AlBN2 [P3m1], neutral N vacancy (next to 1 B), periodic cell with 36 atoms / HSEsol / calculated largest energy gap near the Fermi level: 2.834 eV / calculated ε(lowest unoccupied) − ε(highest occupied): 1.525 eV / total magnetization of the cell: 1 Bohr magnetons / highest spin moment of any atom: 0.269 Bohr magnetons
Ge2BiSb3Se8 [Cm] / DFT-r2SCAN (remark: doubtful: the gap is so narrow that the bands may be inverted) / directionally averaged hole effective mass (harmonic mean): 0.171 mₑ